Task: estimate the r2SCAN+rVV10 result for Co solute at the Mo(110)∥BLG coincidence-lattice interface (Mo-site substitution (most compressed site), one solute atom every 1.12 nm², 16:22 lattice match of surface cells, rotated 6.2°, graphene under -0.1% and -2.6% strain) (remark: not checked against measurements; an idealized interface, with no sites tried inside the graphene).
Answer: segregation energy from a substitutional site in bulk Mo (negative if bound) -0.49 eV

Task: estimate the r²SCAN result for palladium at the Σ17 (530)[001] symmetric tilt boundary of bcc Mo (solute coverage of one atom per 0.87 nm²) (remark: this method missed its lab check).
Answer: segregation energy from a substitutional site in bulk Mo (negative if bound) (most stable site) -1.24 eV

Q: What does r²SCAN give for Ca at the coincidence interface of Mo(001) with TiN(001) (substituting on the most open Mo site, one solute atom per 0.79 nm², matched at 8:9 surface cells, rotated by 45°, TiN strained by -0.7% and -0.7%) (remark: not checked against measurements; an idealized interface, with no sites tried inside the TiN)?
A: The segregation energy from a substitutional site in bulk Mo (negative if bound) is -2.53 eV.

Task: estimate the r²SCAN result for S at the Mo/TaN coincidence phase boundary, (110) plane of Mo against the N-terminated (0001) plane of WC-type TaN (most stable interstitial configuration, interfacial area of 1.05 nm² per solute, 15:14 surface-cell matching, rotated 0.4°, strains of 1.4% and -0.7% applied to TaN) (remark: not checked against measurements; an idealized interface, with no sites tried inside the TaN).
Answer: segregation energy from a substitutional site in bulk Mo (negative if bound) -0.72 eV

Q: What does RPBE give for Ni at the Mo(110)/bcc Ta(110) coincidence interface (solute coverage 1 atom per 0.63 nm², 9:8 coincidence cell, 19.5° rotation, Ta strained 1.1% and 1.1%) (remark: not checked against measurements; an idealized interface, with no sites tried inside the Ta; an atom of the conductor has entered the other material)?
A: The segregation energy from a substitutional site in bulk Mo (negative if bound) (most stable site) is -1.17 eV.

Q: What does RPBE give for Zr at the coincidence interface of Mo(110) with Ru(0001) (one solute atom per 1.05 nm², matched at 15:16 surface cells, rotated by 24.7°, Ru strained by 3% and 0.9%) (remark: not checked against measurements; an idealized interface, with no sites tried inside the Ru)?
A: The segregation energy from a substitutional site in bulk Mo (negative if bound) (most stable site) is -0.37 eV.